Computed values

transition-state theory on optB88-vdW//r2SCAN+rVV10 (no better than guessing on published processes) gives the initial uptake of RuO4 after the inhibitor trimethoxy(phenyl)silane (100 Pa; a full layer wherever it stays) on bare TiN(100) vs. a-SiO2, σ(OH) = 4.1 nm⁻² (under 10 Pa of precursor) (remark: r2SCAN+rVV10 missed its lab check on sticking probabilities; first steps on ideal surfaces, not a film's selectivity; one patch of a glass that a learned potential made; the slab has a lower form; this approach missed its lab check on selectivity; uptake on TiN(100) may be too high) a log10 of the uptake rate ratio, TiN(100) versus SiO2, 250 °C of 6.0 and a log10 of the uptake rate ratio, TiN(100) versus SiO2, 350 °C of 6.0.